Formula, Functional, Remark, "Vacancy-mediated migration barrier of substitutional Sb on Ir sites along [11̄0], as an Sb–vacancy pair [eV]", "Vacancy-mediated migration barrier of substitutional Sb on Ir sites along [332̄], as an Sb–vacancy pair [eV]"
Sb diffusion along the Σ11 [11̄0] symmetric tilt boundary with a (113) boundary plane in fcc Ir, RPBE, the same calculation in r2SCAN missed its lab check, 1.82, 2.88